A defect pair of a substitutional S impurity at the C site and a substitutional S impurity at the C site in 4H-silicon carbide (4H polytype, charge +1, spin 1/2, on the hexagonal site of C and the quasi-cubic site of C, about Cs symmetry, nucleus: C with 4 Si at 1.84 to 1.89 Å, 1.86 Å from the atom with the most spin, mean of 2 alike) was studied in DFT-HSE06, where its isotropic ¹³C hyperfine coupling a equals 26.2 MHz, its axial ¹³C hyperfine coupling b (A∥ = a + 2b) equals 1.44 MHz, its net spin on the atom (in its Voronoi cell) equals 0.027 electrons, its net s spin on the atom (in its PAW sphere) equals 0.004 electrons and its net p spin on the atom (in its PAW sphere) equals 0.003 electrons.

Within r2SCAN on HSE06 geometries, a substitutional Na impurity in cubic diamond (carbon) (charge -2, spin 1/2, about C3v symmetry, nucleus: C with 3 C at 1.47 Å and 1 Na at 1.86 Å, with the most spin) (remark: in a test radical the isotropic part was over 25% off the all-electron value) is found to have an isotropic ¹³C hyperfine coupling a of 133 MHz and an axial ¹³C hyperfine coupling b (A∥ = a + 2b) of 76.8 MHz.